First-principles data

Within r2SCAN-D4//ωB97X-D3(BJ), the gas-phase dissociation HfCp2Cl → HfCpCl + Cp (remark: not checked against measurements; a ground state's spin is unsure) is found to have a D_0 of 4.49 eV.
the dissociation of MoF3Cl2 into MoF3Cl and Cl in the gas phase was studied in ωB97M-V//ωB97X-D3(BJ) (remark: not checked against measurements), where its D_0 equals 2.33 eV.
Within ωB97M-V//ωB97X-D3(BJ), the gas-phase dissociation Si(nPr)Cl → SiCl + nPr (remark: not checked against measurements) is found to have a D_0 of 3.03 eV.
the gas-phase dissociation ZnEt(NHMe) → ZnEt + NHMe was studied in PBE0-D3(BJ)//ωB97X-D3(BJ) (remark: not checked against measurements), where its D_0 equals 3.02 eV.
the dissociation of C2H5Br into CH2BrCH2 and H in the gas phase (parent molecule: bromoethane) was studied in ωB97M-V//ωB97X-D3(BJ) (remark: not checked against measurements), where its D_0 equals 4.21 eV.
Within ωB97M-V//ωB97X-D3(BJ), the gas-phase dissociation PhNHMe → Ph + NHMe (parent molecule: N-methylaniline) (remark: not checked against measurements) is found to have a D_0 of 4.30 eV.
Within CCSD(T)//ωB97X-D3(BJ), the gas-phase dissociation PbCl3 → PbCl2 + Cl (remark: not checked against measurements) is found to have a D_0 of 0.97 eV.
the gas-phase dissociation BEtCl2 → BEtCl + Cl was studied in CCSD(T)//ωB97X-D3(BJ) (remark: not checked against measurements), where its D_0 equals 5.19 eV.
Within B2GP-PLYP-D3(BJ)//ωB97X-D3(BJ), the dissociation of AlHFCl into AlHF and Cl in the gas phase (remark: not checked against measurements) is found to have a D_0 of 5.03 eV.
the gas-phase dissociation InH2 → InH + H was studied in PBE0-D3(BJ)//ωB97X-D3(BJ) (remark: not checked against measurements), where its D_0 equals 1.42 eV.
Within PBE0-D3(BJ)//ωB97X-D3(BJ), the gas-phase dissociation TaF4(NHtBu) → TaF3(NHtBu) + F (remark: not checked against measurements) is found to have a D_0 of 6.01 eV.
the gas-phase dissociation n-C4F9 → CF3CF2CF2CF + F (parent molecule: nonafluorobutyl radical) was studied in B2GP-PLYP-D3(BJ)//ωB97X-D3(BJ) (remark: not checked against measurements), where its D_0 equals 4.78 eV.